Computed values

According to MS-PBEl, BiCa$_{8}$Sb$_{5}$ (I-4) has a density of states within about 0.4 eV of the Fermi level of 0.591 states/eV per atom.

At the r2SCAN+SOC level, InBi (P-6m2) (remark: doubtful: the cells may differ in a second way, such as a distortion that only some of them made, so their differences needn't come from the stated change) shows a density of states within about 0.4 eV of the Fermi level of 0.485 states/eV per atom.

According to r2SCAN-L, a P$_{N}$ center in ZrHf$_{3}$N (Pm-3m) (1 out of 8) has a density of states within about 0.4 eV of the Fermi level of 0.856 states/eV per atom.

According to PBEsol, Zn$_{4}$Pd$_{4}$Ba$_{3}$ (I-42m) has a density of states within about 0.4 eV of the Fermi level of 0.551 states/eV per atom.

At the PBEsol level, a neutral Ti-on-Nb antisite (site 2 of 3) in Zr2TiNb3N6 (P3m1) (48-atom cell) shows a density of states within about 0.4 eV of the Fermi level of 0.373 states/eV per atom.

At the optB88-vdW level, a neutral V$_{Pt}$ center (site 2 of 2) in Pt$_{2}$Ti$_{2}$SSe$_{7}$ (P3m1) (supercell size: 36 atoms) (remark: doubtful: the average over energy may be far from the value at the Fermi level itself, and can even change the other way) shows a density of states within about 0.4 eV of the Fermi level of 0.412 states/eV per atom.

According to mBEEF, Mo substituting for Ta (site 2 of 3) in TiTa5C3 (R3) (1 in 20) has a density of states within about 0.4 eV of the Fermi level of 0.417 states/eV per atom.

According to PBEsol, CuNiCoSi (F-43m) has a density of states within about 0.4 eV of the Fermi level of 0.616 states/eV per atom.

According to MS-PBEl, alpha-manganese sulfide (Fm-3m) has a density of states within about 0.4 eV of the Fermi level of 0.170 states/eV per atom, a spin polarisation near the Fermi level of 49.91 % and a largest spin moment on one atom of 4.514 μB. As measured, MnS (Fm-3m) has an ordered moment of 5 μB (α, for Mn, 4.2 K).

At the N12 level, a C$_{B}$ center in Rh$_{5}$Sc$_{2}$B$_{2}$Si (P4/mbm) (1 out of 8) shows a density of states within about 0.4 eV of the Fermi level of 0.299 states/eV per atom.

According to PBEsol, a Ni$_{Ir}$ center (4-fold site) in Sn$_{2}$Ir$_{2}$Ba (Cmme) (1 out of 12) has a density of states within about 0.4 eV of the Fermi level of 0.639 states/eV per atom.

At the r2SCAN level, Zr$_{3}$Hf$_{3}$GeSi$_{2}$ (P-62m) shows a density of states within about 0.4 eV of the Fermi level of 0.566 states/eV per atom.

At the r2SCAN level, a neutral V$_{S}$ center (next to 4 Mo) in Chevrel-phase Mo$_{6}$YS$_{8}$ (R-3) (supercell size: 30 atoms) shows a density of states within about 0.4 eV of the Fermi level of 0.362 states/eV per atom.

According to r2SCAN+rVV10, a neutral H interstitial in NiB (C2/c) (32-atom cell) has a density of states within about 0.4 eV of the Fermi level of 0.428 states/eV per atom.

According to r2SCAN+rVV10, Sb substituting for Ta (site 2 of 2) in Ta3CrSe8 (P-6m2) (1 in 9) (remark: not the ground state) has a density of states within about 0.4 eV of the Fermi level of 0.433 states/eV per atom, a spin polarisation near the Fermi level of 10.93 % and a largest spin moment on one atom of 2.834 μB.

According to PBEsol, an Ag$_{Pt}$ center in PtMoHf$_{2}$ (Fm-3m) (1 out of 8) has a density of states within about 0.4 eV of the Fermi level of 0.457 states/eV per atom.